Computed values

crystal & system & method & remark & result \\
\hline
gas-phase dissociative ionization e⁻ + MnCp(NH2) → MnCp + NH2⁺ + 2 e⁻ & - & PBE0-D3(BJ)//ωB97X-D3(BJ) & not checked against measurements & thermochemical threshold E$_{th}$(0 K) 14.27 eV \\
dissociation of adsorbed cyclo[C(CHCH$_3$)CHCHCHCH] into cyclo[C(CHCH$_2$)CHCHCHCH]* and H* on Rh(211) & - & rev-vdW-DF2 & not checked against measurements & reaction energy E$_{rxn}$, non-interacting separate adsorbates -0.35 eV \\
zinc-blende GeSi & Ge-site La (La$_{\mathrm{Ge}}$), ordered model, charge -1, La relaxed off the site, like an interstitial beside a vacancy & r²SCAN + T-matrix & not checked against measurements; the real, disordered material conducts heat much less well; rough, as an atom is too loosely held to be harmonic & resonance frequency for phonon scattering 0.93 THz \\
hexagonal gallium nitride & Al-F pair (Al$_{\mathrm{Ga}}$–F$_{\mathrm{N}}$), in its lowest form at each charge & DFT-HSE06 & not checked against measurements & hydrostatic strain-induced shift in formation energy for charge state q = 0 at ΔV/V = -1.5% 69 meV; hydrostatic strain-induced shift in formation energy for charge state q = 0 at ΔV/V = +1.5% -75 meV; E$_{form}$(ε$_{biax}$ = +2%) − E$_{form}$(ε$_{biax}$ = 0), (001) plane, q = 0 -24 meV; change in defect formation energy at -1% strain under uniaxial stress along [100] for charge state 0, most favorable orientation -95 meV; change in defect formation energy at +1% strain under uniaxial stress along [100] for charge state 0, most favorable orientation -41 meV \\
dissociation of adsorbed SiH$_2$CH$_3$ into SiHCH$_3$* and H* on Si-terminated NbSi$_2$(10$\bar{1}$2) & - & r²SCAN+rVV10//rev-vdW-DF2 & the same calculation in rev-vdW-DF2 missed its lab check; further bonds break past the saddle & activation barrier relative to the adsorbed reactant 0.05 eV \\
amorphous In-Ga oxide (In:Ga = 1:5) & O atom (bonded to 3 Ga; 3.14 Å from the defect) at an O vacancy (charge +2; the missing O was bonded to 1 In and 3 Ga; nearest metals In at 2.0 Å, Ga at 2.2 Å, Ga at 2.4 Å, Ga at 2.8 Å and Ga at 3.3 Å) & HSE06 on r²SCAN geometries & such values missed their lab check; a learned potential made the glass; includes a lasting rearrangement of the glass & nuclear quadrupole coupling constant C_Q of ¹⁷O 6.91 MHz \\
(Ca, Ge)-codoped w-GaN with Ca on 16.7% and Ge on 16.7% of cation sites & stress-free, one quasi-random Ga32Ca8Ge8N48 cell, single domain & r²SCAN+rVV10 & not checked against measurements & elastic tensor component C$_{11}$ 274 GPa; elastic tensor component C$_{12}$ 123 GPa; elastic tensor component C$_{13}$ 99 GPa; elastic tensor component C$_{33}$ 281 GPa; elastic tensor component C$_{44}$ 73 GPa \\
SnBr$_2$ + Cl channel of gas-phase SnClBr$_2$ dissociation & - & r²SCAN-D4//ωB97X-D3(BJ) & not checked against measurements & energy required to break the bond at T = 0 K 2.11 eV \\
β-Si$_3$N$_4$(0001) bearing 6.0 NH$_2$ groups and 6.0 NH groups per nm² & reaction N-H* + Ti(OiPr)4 → N-Ti(OiPr)3* + iPrOH (first ligand exchange), 1.50 nm² cell & HSE06-D3(BJ)//r²SCAN+rVV10 & r2SCAN+rVV10 missed its lab check on barriers & forward reaction barrier from the adsorbed state 0.78 eV; ΔE‡ measured from the infinitely separated reactants -0.29 eV; E$_b$,rev referenced to the adsorbed products 0.27 eV; effective energy barrier including the desorption step (largest climb from any state to any later state) 0.92 eV \\
the reactant complex of the gas-phase reaction MoOF4 + Si(OH)2(OSiH3)2 → Mo(OSi(OH)(OSiH3)2)(OH)F4 & singlet; second reactant: a molecular model of a geminal silanol; surface modeled: silica & ωB97M-V//ωB97X-D3(BJ) & not checked against measurements & ΔH_298 with respect to the isolated reactants -36.8 kJ/mol \\
solid Nb(C9H20N3)(NMe2)4 (C9H20N3 has SMILES CCN=C([N-]C(C)(C)C)N(C)C) & molecular crystal, space group P21/c, 4 formula units per primitive cell, hypothetical packing copied from the Ta analogue & r²SCAN+rVV10//rev-vdW-DF2 & the same calculation in rev-vdW-DF2 missed its lab check on differences between like compounds; melting and decomposition are ignored & log10 vapour pressure (Pa) at 25 °C -5.9; log10 vapour pressure (Pa) at 125 °C -0.2; log10 vapour pressure (Pa) at 175 °C 1.6; log10 vapour pressure (Pa) at 225 °C 3.1; sublimation temperature at 1 Torr vapor pressure 463 K \\
SiO$_2$ on Si$_{0.75}$Ge$_{0.25}$(001) coherently strained to Si & Si dangling bond (backed by two Si and one Ge, a centre of the Pb family) near the interface, 0.9 Å into the Si0.75Ge0.25 from interface 1, total charge +1, reaction: Si-H + H on an anion → bare Si + H2 & HISS & one path at one site in one model; an end point may not be fully relaxed; the reactants have a lower arrangement; the same calculation in HSE06 missed its lab check & E$_{initial}$ w.r.t. isolated dangling bond (q = 0) + H$_2$(g) + hole at the Si$_{0.75}$Ge$_{0.25}$ VB edge -0.48 eV \\